Formula  System  Theory  Remark  Result
clean Cu(111)  reaction [C4H9S]* + Ta(NtBu)(NMe2)3 → NMe2* + [C4H9S]Ta(NtBu)(NMe2)2* (Ta(NtBu)(NMe2)3 = (tert-butylimido)tris(dimethylamido)tantalum) at a full inhibitor layer of butanethiol (bound by BuSH → C4H9S* + ½ H2; 6.1 per nm²), less one molecule per cell,, 1.48 nm² cell, gas at 10 Pa  transition-state theory on rev-vdW-DF2//r2SCAN+rVV10  not checked against measurements; a higher saddle may lie on the way; a surface atom is drawn up, over an unknown barrier; an inhibitor lifts off the surface, over an unknown barrier; an unconfirmed saddle; includes a rearrangement of the surface; the top may be a constrained point on the way into the layer; with estimated vibrations  log10 of the forward rate constant from the adsorbed state (s⁻¹) at 250 °C -11.7
a-Al2O3 (7.2 OH/nm²)  reaction Ru(acac)3 → Ru(acac)2* + acac* (Ru(acac)3 = tris(acetylacetonato)ruthenium), 2.22 nm² cell, gas at 10 Pa  transition-state theory on HSE06-D3(BJ)//r2SCAN+rVV10  r2SCAN+rVV10 missed its lab check on sticking probabilities; a lower, reacted state exists; one patch of a glass that a learned potential made; the slab has a lower form; with estimated vibrations  log10 of the forward rate constant from the adsorbed state (s⁻¹) at 250 °C -7.3
clean W(110)  reaction Mo(NMe2)4 → Mo(NMe2)3* + NMe2* (Mo(NMe2)4 = tetrakis(dimethylamido)molybdenum) at a full inhibitor layer of butanethiol (bound by BuSH → C4H9S* + ½ H2; 6.1 per nm²), 1.48 nm² cell, gas at 10 Pa  transition-state theory on optB88-vdW//r2SCAN+rVV10  not checked against measurements; a surface atom is drawn up, over an unknown barrier; from a constrained structure, not a true saddle; with estimated vibrations  log10 of the forward rate constant from the adsorbed state (s⁻¹) at 250 °C -76.6
β-Si3N4(0001) with 6.0 OH and 6.0 NH per nm², carrying the product of Mo(cht)(CO)3 → Mo(cht)(CO)2* + CO  reaction Mo(cht)(CO)2* + H2 → MoH(CO)2(cht·H)*, 1.50 nm² cell, gas at 10 Pa  transition-state theory on rev-vdW-DF2//r2SCAN+rVV10  not checked against measurements; an approximate top, which may be no true saddle; the precursor's own reaction is doubtful; the slab has a lower form; with estimated vibrations  log10 of the forward rate constant from the adsorbed state (s⁻¹) at 250 °C -3.1
H-terminated Ge(100)-(2×1), one H per surface dimer atom  reaction PCl3 → PCl2* + Cl*, 1.28 nm² cell, gas at 10 Pa  transition-state theory on rev-vdW-DF2//r2SCAN+rVV10  this method missed its lab check on sticking probabilities; a structure isn't fully relaxed; an approximate top, which may be no true saddle; other bonds change too; the saddle may be that of another motion  log10 of the forward rate constant from the adsorbed state (s⁻¹) at 250 °C 0.3
bare TiN(100)  reaction Y(MeCp)3 → C18H20Y* + H* (by C-H scission, on the surface's metal atoms; Y(MeCp)3 = tris(methylcyclopentadienyl)yttrium) at a full inhibitor layer of butanethiol (bound by BuSH → C4H9S* + ½ H2; 5.6 per nm²), 1.78 nm² cell, gas at 10 Pa  transition-state theory on optB88-vdW//r2SCAN+rVV10  not checked against measurements; from a constrained structure, not a true saddle; its electronic state is in doubt; the inhibitors move aside, over an unknown barrier; the reference layer relaxed to a lower form; with estimated vibrations  log10 of the forward rate constant from the adsorbed state (s⁻¹) at 250 °C -37.6
a-HfO2 (6.7 OH/nm²)  reaction [C7H5O2]* + Hf(NMe2)4 → NMe2* + [C7H5O2]Hf(NMe2)3* (Hf(NMe2)4 = tetrakis(dimethylamido)hafnium) at a full inhibitor layer of benzoic acid (bound by PhCOOH + OH* → C7H5O2* + H2O; 5.0 per nm²), 1.19 nm² cell, gas at 10 Pa  transition-state theory on optB88-vdW//r2SCAN+rVV10  not checked against measurements; from a constrained structure, not a true saddle; one patch of a glass that a learned potential made; with estimated vibrations  log10 of the forward rate constant from the adsorbed state (s⁻¹) at 250 °C -58.6
a-SiO2 (4.1 OH/nm²)  reaction O-H* + CCTBA → O-Co2(CO)6(C6H10·H)* (CCTBA = dicobalt hexacarbonyl tert-butylacetylene) at a full inhibitor layer of (dimethylamino)trimethylsilane (bound by SiMe3(NMe2) + H* → SiC3H9* + C2H7N; 2.8 per nm²), 1.45 nm² cell, gas at 10 Pa  transition-state theory on rev-vdW-DF2//r2SCAN+rVV10  not checked against measurements; a structure isn't fully relaxed; from a constrained structure, not a true saddle; one patch of a glass that a learned potential made; other bonds change too; the slab has a lower form; with estimated vibrations  log10 of the forward rate constant from the adsorbed state (s⁻¹) at 250 °C -30.2
hexagonal La2O3(0001) surface with a hydroxyl density of 10.0 OH/nm²  reaction [C6H6N]* + MoCl5 → Cl* + [C6H6N]MoCl4 at a full inhibitor layer of aniline (bound by aniline + OH* → C6H6N* + H2O; 3.3 per nm²), less one molecule per cell,, 1.20 nm² cell, gas at 10 Pa  transition-state theory on optB88-vdW//r2SCAN+rVV10  not checked against measurements; the adsorbed precursor is ionized, so this holds only at about one per cell; the slab has a lower form; the surface has many forms, and lower ones may exist; with estimated vibrations  log10 of the forward rate constant from the adsorbed state (s⁻¹) at 400 °C 9.7
clean Ru(0001)  reaction Ru(tmm)(CO)3 → Ru(tmm)(CO)2* + CO* (Ru(tmm)(CO)3 = tricarbonyl(trimethylenemethane)ruthenium) at a full inhibitor layer of butanoic acid (bound by nPrCOOH → C4H7O2* + ½ H2; 6.3 per nm²), 1.57 nm² cell, gas at 10 Pa  transition-state theory on optB88-vdW//r2SCAN+rVV10  not checked against measurements; a surface atom is drawn up, over an unknown barrier; from a constrained structure, not a true saddle; the inhibitors move aside, over an unknown barrier; the top may be a constrained point on the way into the layer; with estimated vibrations  log10 of the forward rate constant from the adsorbed state (s⁻¹) at 250 °C -51.2
Si0.5Ge0.5(100) carrying OH on the Si and H on the Ge of each dimer, alternately on either side of the row  reaction O-[C3H9Si]* + MoCl5 → O-MoCl4* + [C3H9Si]Cl at a full inhibitor layer of (dimethylamino)trimethylsilane (bound by SiMe3(NMe2) + H* → SiC3H9* + C2H7N; 3.3 per nm²), less one molecule per cell,, 1.22 nm² cell, gas at 10 Pa  transition-state theory on HSE06-D3(BJ)//r2SCAN+rVV10  not checked against measurements; an electron may have moved between the precursor and the surface; its electronic state is in doubt; one random arrangement of the alloy; with estimated vibrations  log10 of the forward rate constant from the adsorbed state (s⁻¹) at 400 °C -5.1
non-crystalline Ta2O5 with 4.7 OH nm⁻², on which O-H* + MoOF4 → O-MoOF3* + HF has taken place  reaction MoOF3* + H2 → MoHF3(OH)*, 1.27 nm² cell, gas at 10 Pa  transition-state theory on optB88-vdW//r2SCAN+rVV10  not checked against measurements; one patch of a glass that a learned potential made; the precursor's own reaction is doubtful; the slab has a lower form; with estimated vibrations  log10 of the forward rate constant from the adsorbed state (s⁻¹) at 250 °C -11.2
AlN(0001), with NH2 on three in four of the top Al atoms and NH3 on the rest, carrying the product of Mo(cht)(CO)3 → Mo(cht)(CO)2* + CO  reaction Mo(cht)(CO)2* + H2 → Mo(cht)(CO)(H2)* + CO, 1.00 nm² cell, gas at 10 Pa  transition-state theory on optB88-vdW//r2SCAN+rVV10  not checked against measurements; the ligand could probably leave far faster unaided; the polar slab has an unscreened field; with estimated vibrations  log10 of the forward rate constant from the adsorbed state (s⁻¹) at 250 °C -7.9
clean Mo(110)  reaction Mo(CO)6 → Mo(CO)5* + CO* at a full inhibitor layer of diethyl sulfide (bound by Et2S → C2H5S* + C2H5*; 2.6 per nm²), 1.54 nm² cell, gas at 10 Pa  transition-state theory on optB88-vdW//r2SCAN+rVV10  not checked against measurements; from a constrained structure, not a true saddle; other bonds change too; the inhibitors move aside, over an unknown barrier; the top may be a constrained point on the way into the layer; with estimated vibrations  log10 of the forward rate constant from the adsorbed state (s⁻¹) at 250 °C -3.6
Si(100)-(2×1), with one Cl on each dimer atom  reaction Cl* + MoOCl4 → MoOCl5* (bound by one of its O in the place of that Cl), 1.18 nm² cell, gas at 10 Pa  transition-state theory on HSE06-D3(BJ)//r2SCAN+rVV10  r2SCAN+rVV10 missed its lab check on sticking probabilities; with estimated vibrations  log10 of the forward rate constant from the adsorbed state (s⁻¹) at 250 °C 0.5
wurtzite CoO(0001) with 5.7 bridging OH per nm² (a model of cobalt's native oxide)  reaction [C4H9O3P]* + Ru(tmm)(CO)3 → [C4H9O3P]Ru(tmm)(CO)2* + CO (Ru(tmm)(CO)3 = tricarbonyl(trimethylenemethane)ruthenium) at a full inhibitor layer of butylphosphonic acid (bound by BuPO3H2 → PC4H10O3* + H*; 2.8 per nm²), less one molecule per cell,, 1.40 nm² cell, gas at 10 Pa  transition-state theory on rev-vdW-DF2//r2SCAN+rVV10  not checked against measurements; an unconfirmed saddle; this method nearly closes the oxide's gap; with estimated vibrations  log10 of the forward rate constant from the adsorbed state (s⁻¹) at 250 °C -5.0
a-InGaZnO4 (6.9 OH/nm²)  reaction HfCl4 → HfCl3* + Cl* at a full inhibitor layer of butanethiol (bound by BuSH + OH* → C4H9S* + H2O; 5.2 per nm²), 1.16 nm² cell, gas at 10 Pa  transition-state theory on optB88-vdW//r2SCAN+rVV10  not checked against measurements; a surface atom is drawn up, over an unknown barrier; from a constrained structure, not a true saddle; one patch of a glass that a learned potential made; the slab has a lower form; the top may be a constrained point on the way into the layer; with estimated vibrations  log10 of the forward rate constant from the adsorbed state (s⁻¹) at 250 °C 2.9
amorphous WO3 with 4.1 OH per nm² (a model of tungsten's native oxide)  reaction C5H13O2Si* + H2 → C5H14O2Si + H* at a full inhibitor layer of trimethoxy(propyl)silane (bound by Si(nPr)(OMe)3 + H* → SiC5H13O2* + CH4O; 2.0 per nm²), 1.46 nm² cell, gas at 10 Pa  transition-state theory on optB88-vdW//r2SCAN+rVV10  r2SCAN+rVV10 missed its lab check on layers' densities and losses; one patch of a glass that a learned potential made; the saddle covers only part of the step; with estimated vibrations  log10 of the forward rate constant from the adsorbed state (s⁻¹) at 250 °C -14.2
hydroxylated wurtzite ZnO(0001), with 5.6 bridging OH per nm²  reaction Hf(NMe2)4 → Hf(NMe2)3* + NMe2* (Hf(NMe2)4 = tetrakis(dimethylamido)hafnium) at a full inhibitor layer of aniline (bound by aniline + OH* → C6H6N* + H2O; 4.9 per nm²), 1.44 nm² cell, gas at 10 Pa  transition-state theory on HSE06-D3(BJ)//r2SCAN+rVV10  not checked against measurements; from a constrained structure, not a true saddle; the polar slab has an unscreened field; with estimated vibrations  log10 of the forward rate constant from the adsorbed state (s⁻¹) at 250 °C -69.8
bare Pt(111)  reaction Hf(NMe2)4 → Hf(NMe2)3* + NMe2* (Hf(NMe2)4 = tetrakis(dimethylamido)hafnium) at a full inhibitor layer of pyridine (bound by pyridine → C5H4N* + ½ H2; 4.2 per nm²), less one molecule per cell,, 1.67 nm² cell, gas at 10 Pa  transition-state theory on optB88-vdW//r2SCAN+rVV10  not checked against measurements; from a constrained structure, not a true saddle; with estimated vibrations  log10 of the forward rate constant from the adsorbed state (s⁻¹) at 250 °C -16.8
native oxide of molybdenum, modeled as amorphous MoO3 with 4.1 OH per nm²  reaction [C2H5O]* + Ru(tmm)(CO)3 → [C2H5O]Ru(tmm)(CO)2* + CO (Ru(tmm)(CO)3 = tricarbonyl(trimethylenemethane)ruthenium) at a full inhibitor layer of ethanol (bound by EtOH + OH* → C2H5O* + H2O; 3.4 per nm²), less one molecule per cell,, 1.46 nm² cell, gas at 10 Pa  transition-state theory on optB88-vdW//r2SCAN+rVV10  not checked against measurements; from a constrained structure, not a true saddle; one patch of a glass that a learned potential made; with estimated vibrations  log10 of the forward rate constant from the adsorbed state (s⁻¹) at 250 °C -4.0
Cu2O(100) with 5.6 bridging OH per nm² (a model of copper's native oxide), carrying the product of O-H* + Ru(EtCp)(NC4H4) → O-Ru(EtCp)* + pyrrole  reaction Ru(EtCp)* + H2 → RuH* + EtCpH, 1.43 nm² cell, gas at 10 Pa  transition-state theory on rev-vdW-DF2//r2SCAN+rVV10  not checked against measurements; a spin crossing wasn't calculated; the precursor's own reaction is doubtful; with estimated vibrations  log10 of the forward rate constant from the adsorbed state (s⁻¹) at 250 °C 1.3